First-principles data

## SnO2 (P42/mnm) with Mo on 3.12% of the Sn sites (8.6×10²⁰ cm⁻³), periodic array of neutral dopants, at the undoped r2SCAN lattice, no spin-orbit coupling
LAK on r2SCAN geometries results
remark: not checked against measurements
cell volume times rms matrix element of the dopant potential between conduction states separated by 0.66 Å⁻¹ and lying 1.28 eV from the band edge: 76 eV Å³

## bulk ZnO (P63mc) in which selenium occupies 2.78% of the oxygen positions (impurity density 1.2×10²¹ cm⁻³), neutral dopants arranged periodically, fixed undoped r2SCAN cell, without spin-orbit interaction
LAK on r2SCAN geometries results
remark: not checked against measurements
cell volume times rms matrix element of the dopant potential between conduction states separated by 0.60 Å⁻¹ and lying 1.05 eV from the band edge: 43 eV Å³

## InP (F-43m) with Sn on 6.25% of the In sites (1.2×10²¹ cm⁻³), periodic array of neutral dopants, at the undoped r2SCAN+rVV10 lattice, no spin-orbit coupling
LAK on r2SCAN geometries results
remark: not checked against measurements; its carriers are neither clearly free nor bound
cell volume times rms matrix element of the dopant potential between conduction states separated by 1.07 Å⁻¹ and lying 0.81 eV from the band edge: 96 eV Å³

## ZnO (P63mc) with H on 6.25% of the O sites (2.6×10²¹ cm⁻³), periodic array of neutral dopants, at the undoped r2SCAN lattice, site symmetry 3m, no spin-orbit coupling
TASK on r2SCAN geometries results
remark: not checked against measurements; another form is close in energy, and other methods may prefer it
cell volume times rms matrix element of the dopant potential between conduction states separated by 0.60 Å⁻¹ and lying 1.05 eV from the band edge: 170 eV Å³

## bulk ZnO (P63mc) in which cadmium occupies 2.78% of the zinc positions (impurity density 1.2×10²¹ cm⁻³), neutral dopants arranged periodically, fixed undoped r2SCAN cell, without spin-orbit interaction
HSE06 on r2SCAN geometries results
remark: not checked against measurements
cell volume times rms matrix element of the dopant potential between conduction states separated by 0.60 Å⁻¹ and lying 1.05 eV from the band edge: 47 eV Å³

## 4H-SiC (space group P6₃mc) in which Ge replaces 6.25% of the C atoms (3.0×10²¹ cm⁻³), periodically repeated neutral dopants, h site coordinated by 4 Si, r2SCAN lattice constants of the pristine host, site symmetry 3m, no SOC
HSE06 on r2SCAN geometries results
remark: not checked against measurements; another form is close in energy, and other methods may prefer it
cell volume times rms matrix element of the dopant potential between conduction states separated by 1.18 Å⁻¹ and lying 0.00 eV from the band edge: 37 eV Å³

## hafnium-doped P6₃mc ZnO with 1.39% substitution on the zinc sublattice (5.9×10²⁰ dopant atoms/cm³), neutral dopants arranged periodically, fixed undoped r2SCAN cell, without spin-orbit interaction
TASK on r2SCAN geometries results
remark: not checked against measurements
cell volume times rms matrix element of the dopant potential between conduction states separated by 0.40 Å⁻¹ and lying 0.54 eV from the band edge: 100 eV Å³

## C2/m β-Ga2O3 with 4.17% Hf-for-Ga substitution (1.6×10²¹ dopants per cm³), neutral dopant in a periodic supercell, site coordinated by 6 O, undoped r2SCAN lattice parameters, C_s site symmetry, without SOC
HSE06 on r2SCAN geometries results
remark: not checked against measurements
cell volume times rms matrix element of the dopant potential between conduction states separated by 0.67 Å⁻¹ and lying 1.21 eV from the band edge: 4 eV Å³

## GaAs (F-43m) with Se on 6.25% of the As sites (1.4×10²¹ cm⁻³), periodic array of neutral dopants, at the undoped r2SCAN lattice, no spin-orbit coupling
r2SCAN meta-GGA results
remark: not checked against measurements
cell volume times rms matrix element of the dopant potential between conduction states separated by 1.11 Å⁻¹ and lying 0.41 eV from the band edge: 41 eV Å³

## C2/m β-Ga2O3 with 8.33% Al-for-Ga substitution (3.2×10²¹ dopants per cm³), neutral dopant in a periodic supercell, site coordinated by 6 O, undoped r2SCAN lattice parameters, C_s site symmetry, without SOC
HSE06 on r2SCAN geometries results
remark: not checked against measurements; another form is close in energy, and other methods may prefer it
cell volume times rms matrix element of the dopant potential between conduction states separated by 0.87 Å⁻¹ and lying 1.74 eV from the band edge: 22 eV Å³

## β-Ga2O3 (C2/m) with H on 1.11% of the O sites (6.3×10²⁰ cm⁻³), periodic array of neutral dopants, site beside 3 Ga (1 of them tetrahedral), at the undoped r2SCAN lattice, site symmetry m, no spin-orbit coupling
r2SCAN meta-GGA results
remark: not checked against measurements; another form is close in energy, and other methods may prefer it
cell volume times rms matrix element of the dopant potential between conduction states separated by 0.56 Å⁻¹ and lying 0.92 eV from the band edge: 160 eV Å³

## SnO2 (P42/mnm) with Ge on 4.17% of the Sn sites (1.1×10²¹ cm⁻³), periodic array of neutral dopants, at the undoped r2SCAN lattice, no spin-orbit coupling
LAK on r2SCAN geometries results
remark: not checked against measurements
cell volume times rms matrix element of the dopant potential between conduction states separated by 0.65 Å⁻¹ and lying 1.50 eV from the band edge: 4 eV Å³

## C2/m β-Ga2O3 with 8.33% Ge-for-Ga substitution (3.2×10²¹ dopants per cm³), neutral dopant in a periodic supercell, site coordinated by 4 O, undoped r2SCAN lattice parameters, C_s site symmetry, without SOC
HSE06 on r2SCAN geometries results
remark: not checked against measurements; another form is close in energy, and other methods may prefer it
cell volume times rms matrix element of the dopant potential between conduction states separated by 0.87 Å⁻¹ and lying 1.74 eV from the band edge: 130 eV Å³

## InAs (space group F-43m) doped with Tl to 1.1×10²¹ cm⁻³ (6.25% substitution of In), periodic dopant array, charge state q = 0, cell fixed to the undoped r2SCAN+rVV10 lattice, no SOC
LAK on r2SCAN geometries results
remark: not checked against measurements
cell volume times rms matrix element of the dopant potential between conduction states separated by 1.03 Å⁻¹ and lying 1.19 eV from the band edge: 72 eV Å³

## SiGe (F-43m) with P on 0.926% of the Si sites (2.2×10²⁰ cm⁻³), ordered alloy, periodic array of neutral dopants, at the undoped r2SCAN lattice, no spin-orbit coupling
LAK on r2SCAN geometries results
remark: not checked against measurements
cell volume times rms matrix element of the dopant potential between conduction states separated by 0.38 Å⁻¹ and lying 0.00 eV from the band edge: 31 eV Å³

## InP (F-43m) with Te on 1.56% of the P sites (3.1×10²⁰ cm⁻³), periodic array of neutral dopants, at the undoped r2SCAN+rVV10 lattice, no spin-orbit coupling
LAK on r2SCAN geometries results
remark: not checked against measurements
cell volume times rms matrix element of the dopant potential between conduction states separated by 0.93 Å⁻¹ and lying 0.88 eV from the band edge: 47 eV Å³

## 3C-SiC (F-43m) at a substitutional Te doping level of 7.6×10²⁰/cm³ (1.56% of C sites), neutral dopants arranged periodically, fixed undoped r2SCAN cell, without spin-orbit interaction
TASK on r2SCAN geometries results
remark: not checked against measurements
cell volume times rms matrix element of the dopant potential between conduction states separated by 1.44 Å⁻¹ and lying 0.00 eV from the band edge: 240 eV Å³

## Si3Ge (space group P-4m2) in which Bi replaces 2.08% of the Si atoms (7.5×10²⁰ cm⁻³), ordered alloy, periodic array of neutral dopants, site beside 2 Si and 2 Ge, at the undoped r2SCAN lattice, site symmetry mm2, no spin-orbit coupling
TASK on r2SCAN geometries results
remark: not checked against measurements; another form is close in energy, and other methods may prefer it
cell volume times rms matrix element of the dopant potential between conduction states separated by 0.57 Å⁻¹ and lying 0.21 eV from the band edge: 66 eV Å³

## bulk ZnO (P63mc) in which magnesium occupies 2.78% of the zinc positions (impurity density 1.2×10²¹ cm⁻³), neutral dopants arranged periodically, fixed undoped r2SCAN cell, without spin-orbit interaction
LAK on r2SCAN geometries results
remark: not checked against measurements
cell volume times rms matrix element of the dopant potential between conduction states separated by 0.60 Å⁻¹ and lying 1.05 eV from the band edge: 23 eV Å³

## 3C-SiC (F-43m) at a substitutional N doping level of 4.5×10²⁰/cm³ (0.926% of Si sites), periodic doping, neutral charge state, lattice vectors held at pristine r2SCAN values, 3m symmetry at the dopant, SOC off
TASK on r2SCAN geometries results
remark: not checked against measurements
cell volume times rms matrix element of the dopant potential between conduction states separated by 1.44 Å⁻¹ and lying 0.00 eV from the band edge: 47 eV Å³

## antimony-doped 4H-SiC (P6_3mc) with [Sb_Si] = 3.8×10²⁰ cm⁻³ (0.781% of that sublattice), periodically repeated neutral dopants, h site coordinated by 4 C, r2SCAN lattice constants of the pristine host, site symmetry 3m, no SOC
LAK on r2SCAN geometries results
remark: not checked against measurements; another form is close in energy, and other methods may prefer it
cell volume times rms matrix element of the dopant potential between conduction states separated by 1.18 Å⁻¹ and lying 0.00 eV from the band edge: 6 eV Å³

## rhombohedral InGaZnO4 (R3m) with Ti substituting for 25% of the Ga (3.1×10²¹ dopants per cm³), crystal with separate Ga and Zn layers, neutral dopants in a periodic supercell, undoped r2SCAN lattice parameters, without SOC
TASK on r2SCAN geometries results
remark: not checked against measurements; dopant states pin the Fermi level, so the carrier count is an estimate
cell volume times rms matrix element of the dopant potential between conduction states separated by 1.12 Å⁻¹ and lying 2.69 eV from the band edge: 34 eV Å³

## heavily hydrogen-doped SnO2 (P42/mnm) with 1.04% oxygen-site substitution (5.7×10²⁰ cm⁻³), neutral dopants arranged periodically, fixed undoped r2SCAN cell, without spin-orbit interaction
TASK on r2SCAN geometries results
remark: not checked against measurements
cell volume times rms matrix element of the dopant potential between conduction states separated by 0.57 Å⁻¹ and lying 1.07 eV from the band edge: 220 eV Å³

## Sn-doped InAs (F-43m, 5.6×10²⁰ cm⁻³, 3.12% of In sites substituted), periodic dopant array, charge state q = 0, cell fixed to the undoped r2SCAN+rVV10 lattice, no SOC
r2SCAN meta-GGA results
remark: not checked against measurements
cell volume times rms matrix element of the dopant potential between conduction states separated by 0.90 Å⁻¹ and lying 1.27 eV from the band edge: 150 eV Å³